Computed values

NbMoSi (001) [Pnma, orthorhombic], slab thickness = 8.0 Å / DFT-HSE06 / density of states within about 0.2 eV of the Fermi energy 0.537 states/eV per atom
LaZnAl (110) [Pnma, orthorhombic], slab thickness = 7.9 Å / DFT-PBEsol / density of states within about 0.2 eV of the Fermi energy 0.861 states/eV per atom
VIr<sub>2</sub> (001) [I4<sub>1</sub>/amd, tetragonal], slab thickness = 17.3 Å / r2SCAN+D3(BJ)-ATM / density of states within about 0.2 eV of the Fermi energy 0.762 states/eV per atom / electron spin polarization in an energy window around E<sub>F</sub> 34.50 % / maximum atom-resolved spin moment 1.135 Bohr magnetons
Mg<sub>4</sub>ZnGa, (110)-cut slab, thickness ~12 Å, Al replacing the outermost Ga atoms / WC / density of states within about 0.2 eV of the Fermi energy 0.468 states/eV per atom